First-principles data

r2SCAN run on Pt3Ca2 in Cmce finished: ε′(633 nm) = 2.5, optical dielectric constant (imaginary part, 633 nm) = 14
r2SCAN run on CsCl-type MgTm finished: ε′(633 nm) = -4.4, optical dielectric constant (imaginary part, 633 nm) = 17
r2SCAN run on SnZnAg in I4/mmm finished: ε′(633 nm) = -23, optical dielectric constant (imaginary part, 633 nm) = 22
r2SCAN run on InCuRh2B in P4/mmm finished: ε′(633 nm) = 5.4, optical dielectric constant (imaginary part, 633 nm) = 13
r2SCAN run on Pt5Ge in C2/m finished: ε′(633 nm) = -10, optical dielectric constant (imaginary part, 633 nm) = 26
r2SCAN run on ZnCu2Y2 in Immm finished: ε′(633 nm) = -12, optical dielectric constant (imaginary part, 633 nm) = 13
r2SCAN run on Zn12Ag5Ca2 in R-3m finished: ε′(633 nm) = -18, optical dielectric constant (imaginary part, 633 nm) = 13
r2SCAN run on PbPdPr in P-62m finished: ε′(633 nm) = -0.78, optical dielectric constant (imaginary part, 633 nm) = 20